Simulation summary

Within r²SCAN+D3(BJ), the strontium potassium thallium oxide Sr2KTl3O4 [No. 8] (remark: doubtful) is found to have a hole effective mass m_h* harmonically averaged over directions of 0.914 m0. Within r²SCAN-L, cesium hexachloroniobate(V) (CsNbCl6) [No. 148] (at 4 GPa) is found to have a V/N of 24.4 Å3/atom. Cu2CdSnS2Te2 [Fmm2] was studied in PBEsol, where its Θ_D (elastic) equals 219.8 K. Within PET-OMAD-S (machine-learned potential), the zinc cadmium selenide ZnCd2Se3 [No. 156] (-2% [0001] uniaxial strain) is found to have a lowest zone-centre optic mode frequency (negative when imaginary) of 21.96 cm⁻¹.